formula & space group & case & method & result & experiment \\
\hline
PdAu2In6 & C2/c & - & r2SCAN & formation energy -0.37 eV/atom & - \\
KAlTe2 & C2/c & - & HSE06 & elastic Debye temperature 133.6 K & - \\
α-PbO2-type SnO2 & Pbcn & +2.4% strain applied along the [001] axis & r2SCAN & onset of strong absorption (10 per μm) 4.002 eV; reflectance at 589 nm 13.40 %; refractive index at 589 nm 2.153; extinction coefficient at 589 nm 0.060; refractive index at 193 nm 2.235; extinction coefficient at 193 nm 0.661 & unstrained SnO2 (rutile, P42/mnm): refractive index = 2.006 \\
Hf5Zn2Al & I4/mmm & using the Ti5Zn2Al cell parameters & PBEsol & density of states within about 0.2 eV of the Fermi level 0.681 states/eV per atom; shear modulus (Hill average) 79.72 GPa; Young's modulus (Hill average) 213.6 GPa; elastic constant C11 292.2 GPa; elastic constant C12 183.7 GPa; elastic constant C13 192.6 GPa & - \\